DFT results

tetragonal Cu3 Sc3 Se8 Si1 (space group P-4), -3.6% biaxial strain in the (001) plane
functional: DFT (PBEsol)
remark: without LO-TO splitting
highest-frequency Γ mode without LO–TO splitting: 397 cm-1

trigonal Al2 As1 Ga1 P2 (space group P3m1), +2% uniaxial strain along [11-20]
functional: DFT (PBEsol)
remark: without LO-TO splitting
highest-frequency Γ mode without LO–TO splitting: 430 cm-1

orthorhombic Ag2 Ca1 Ge1 S4 (space group I222)
functional: DFT (r2SCAN)
remark: without LO-TO splitting
highest-frequency Γ mode without LO–TO splitting: 387 cm-1

monoclinic Ag2 Cd1 S1 Se3 Si1 (space group Cm)
functional: hybrid DFT (HSE06)
remark: without LO-TO splitting
highest-frequency Γ mode without LO–TO splitting: 480 cm-1